First-principles data

Q: What does ωB97M-V//ωB97X-D3(BJ) give for dissociative electron ionisation of an isolated PCl2(NCO) molecule into PCl2⁺, neutral NCO and 2 outgoing electrons (remark: not checked against measurements)?
A: The thermochemical threshold at 0 K is 12.09 eV.

Task: estimate the B2GP-PLYP-D3(BJ)//ωB97X-D3(BJ) result for the gas-phase dissociative electron attachment e⁻ + Co(tBu-dad) → Co⁻ + tBu-dad (tBu-dad: 1,4-di-tert-butyl-1,4-diazabutadiene) (remark: not checked against measurements; a ground state's spin is unsure).
Answer: thermochemical threshold at 0 K 1.21 eV

Task: estimate the B2GP-PLYP-D3(BJ)//ωB97X-D3(BJ) result for the gas-phase DEA reaction TaO(OH) + e⁻ → Ta(OH)⁻ + O (remark: not checked against measurements).
Answer: thermochemical threshold at 0 K 7.88 eV

Q: What does CCSD(T)//ωB97X-D3(BJ) give for the gas-phase dissociative ionization e⁻ + EtOH → CH2OH + CH3⁺ + 2 e⁻ (parent molecule: ethanol)?
A: The thermochemical threshold at 0 K is 13.48 eV.

Q: What does CCSD(T)//ωB97X-D3(BJ) give for the gas-phase dissociative electron attachment e⁻ + WO2I2 → WO2I⁻ + I (remark: not checked against measurements; some of this molecule's thresholds have a large triples correction; includes a large, rough spin-orbit shift)?
A: The thermochemical threshold at 0 K is 0.57 eV.

Q: What does CCSD(T)//ωB97X-D3(BJ) give for the As(O)H⁺ (rearranged) + O + 2e⁻ channel in the electron ionization of gas-phase AsO2H (remark: not checked against measurements)?
A: The thermochemical threshold at 0 K is 11.95 eV.

Q: What does B2GP-PLYP-D3(BJ)//ωB97X-D3(BJ) give for the gas-phase dissociative electron attachment e⁻ + BH2(NMe3) → BH2⁻ + NMe3 (remark: not checked against measurements; a ground state's spin is unsure)?
A: The thermochemical threshold at 0 K is 1.47 eV.

Q: What does CCSD(T)//ωB97X-D3(BJ) give for the gas-phase dissociative electron attachment e⁻ + SiH2(NEtMe) → SiH2⁻ + NEtMe (remark: not checked against measurements)?
A: The thermochemical threshold at 0 K is 1.88 eV.